Simulation summary

When Zr4Sn3HfC2 [Fmmm] is calculated with DFT-PBEsol, the frequency of the lowest Γ-point optical mode (negative values denote imaginary frequencies) is -182.0 1/cm.